With LAK on r2SCAN geometries, we obtain for a Ga atom (neighbours O at 1.83, 1.93, 2.10 and 2.13 Å; H at 1.63 Å; nearest metal Zn at 2.79 Å; 1.63 Å from the defect) at an O vacancy holding two H (charge 0; as two H on metals; the missing O was bonded to 2 In, 1 Ga and 1 Zn; nearest metals Ga at 1.7 Å, Zn at 2.1 Å, In at 2.5 Å, In at 2.8 Å and Ga at 2.9 Å) in low-density a-InGaZnO₄ model with ρ = 5.53 g·cm⁻³ (remark: such values missed their lab check; a learned potential made the glass) a quadrupole coupling C_Q of ⁷¹Ga of 24.7 MHz and a field-gradient asymmetry η of 0.35.